First-principles data

additional aluminum atom in the amorphous Y2O3 matrix, total charge +1, E_F halfway between the band edges, sample mean over cells with the metal at each cell's lowest-energy site
functional: r²SCAN
remark: not checked against measurements; a learned potential made the glass; charge or spin leaves the guest in some cells; the glass settled further in some cells
formation energy in the Al-rich limit (bulk Al reference): -0.92 eV
solution energy (atomic Al reference): -4.50 eV

Al (Fm-3m), cleavage fracture along a (111) sheet of He_i defects, He coverage 3.63 atoms nm⁻² or 1 per 4 primitive 1×1 cells, no net cell charge, cleavage through a 2.30 Å interlayer gap
functional: r²SCAN
remark: the guests by themselves already part the crystal
rigid decohesion energy at an opening of 0.25 Å: 0.037 J/m²
rigid decohesion energy at an opening of 0.45 Å: 0.090 J/m²
rigid decohesion energy at an opening of 0.65 Å: 0.153 J/m²
rigid decohesion energy at an opening of 0.72 Å: 0.175 J/m²
rigid decohesion energy at an opening of 0.9 Å: 0.233 J/m²
rigid decohesion energy at an opening of 1.4 Å: 0.370 J/m²

the aqueous cleavage of the In-As bond of In(OH)2(H2O)-AsH2 (a cluster model of InAs) by acid hydrolysis with H3O⁺, 3 further explicit waters, etchant at 1 mol/L, hydrolysis
functional: B3LYP-D4/C-PCM
remark: this method missed its lab check; the metal has fewer neighbors than in many solids, so may react far more easily than its film; the metal may hold too few waters; ωB97M-V's barriers on metals are below measured ones
free energy rise between the two structures that determine the ωB97M-V barrier (25 °C): 93.7 kJ mol⁻¹

loss of one I from SiI3OC(CH3)(CHC(CH3)(O))* to form SiI2OC(CH3)(CHC(CH3)(O))* and I* on Si-terminated CoSi2(111)
functional: rev-vdW-DF2
remark: not checked against measurements; a lower, chelated state may have been missed
reaction energy with each species adsorbed separately: -1.63 eV